Simulation summary

r²SCAN+rVV10 predicts that a C atom (bonded to 3 H, and to 3 Ru of the surface) of intact adsorbed CH2 on Ru(0001)-(1×1)-H with H in all fcc hollows (at a coverage of 0.99/nm²) (remark: a bond of the surface opens) has an interatomic distance between bonded C and H atoms of 1.10 Å, a min. C-Ru bond length (to surface) of 2.32 Å, a max. C-Ru bond length (adsorbate-substrate) of 2.33 Å and a z coordinate relative to the highest non-hydrogen atom of the slab without adsorbate of 1.8 Å.